| formula | symmetry | case | theory | result | observed |
|---|---|---|---|---|---|
| Ga$_3$Ni$_2$Ca$_3$ (0 1 0) surface | No. 12 | film 4.1 angstroms in thickness | r2SCAN | average nearest-neighbor distance 2.599 Å; separation of the film's two opposite outermost atomic planes 3.417 Å; minimum interatomic distance 2.341 Å | - |
| chalcopyrite-type zinc silicon phosphide | - | Br on the P site (BrP), 1-in-16 replacement | optB86b-vdW | calculated maximum bandgap in the neighbourhood of the Fermi energy 0.690 eV; calculated energy of the lowest unoccupied state relative to the highest occupied state 0.219 eV | undoped ZnSiP2 (chalcopyrite, I-42d): band gap = 2.07 eV (298 K, pseudodirect, possibly indirect) |
| V$_3$ZrC$_4$ (11-20) surface | No. 166 | film 6.0 angstroms in thickness | r2SCAN | specific surface energy 2.88 J/m2 | - |
| zinc-blende HgSe | F-43m | Ca substituting for Hg, 1 in 16 | HSE06 | calculated energy of the lowest unoccupied state relative to the highest occupied state 0.069 eV | - |
| SrH2S2 | P-3m1 | sheet, 2 layers | BEEF-vdW | CBM effective mass 0.50 mₑ | - |
| Cu$_2$Au$_3$Zr$_3$ (10-10) surface | No. 189 | film 11.9 angstroms in thickness | r2SCAN | E$_{vac}$ − E$_F$ 4.41 eV | - |
| copper(I) tetracyanoborate (CuBC$_4$N$_4$) | No. 215 | Sn on the B site (SnB), 1-in-4 replacement | r2SCAN | unit-cell parameter a 5.520 Å; ⟨d$_{NN}$⟩ (dopant site, 4-fold coordination) 2.081 Å; relative change in volume per atom 7.679 % | - |
| Sc2CSe | R3m | (11-20) surface, 5.6 Å film | LDA | specific surface energy 0.94 J/m2 | - |